Simulation summary

Cd3SnSe4 (I-42m), +2% strain along [100], no Poisson relaxation; r2SCAN+D3(BJ); strain energy: 2.051 meV/atom; stress along the uniaxial loading direction (positive for tension): 1.073 GPa
Sc3RuAg2 (P4/mmm), +1% uniaxial strain parallel to [001]; rev-vdW-DF2; calculated band-gap energy: 0.00 eV
BaZn2Ge2 (Fmmm); r2SCAN; intrinsic resistivity at 300 K: 40.2 μΩ-cm
MgCdO2 (I-42d); LDA; mean atomic volume: 13.3 Å^3/atom
ZrTi2O6 (Cm), at 2.5 GPa; r2SCAN; longest Zr bond length in the first coordination shell: 2.344 Å; volume strain εV: -1.358 %
Fr4CuBr3 (Cmmm); PET-MAD-S 1.6+D3(BJ) (machine-learned potential) (remark: doubtful: it relaxed to a cell whose proportions differ from the given one's by over 8%); ΔEf: -1.36 eV/atom
Y2PtCu (P4/mmm); r2SCAN+D3(BJ)-ATM; D(E) averaged from about 0.2 eV below to about 0.2 eV above EF: 0.609 states/eV per atom; average band velocity magnitude at EF: 6.185 10⁵ m/s; Drude plasma energy ħω_p averaged over directions: 5.826 eV; intraband plasma frequency ωp (E ∥ ab): 5.633 eV; intraband plasma energy for polarisation parallel to the c axis: 6.193 eV; product of resistivity and electron mean free path, averaged over directions: 9.685 10⁻¹⁶ Ω m²
Hg2Zn3S4Se (R3m); r2SCAN (remark: without LO-TO splitting); highest Γ-point phonon frequency: 333 cm^-1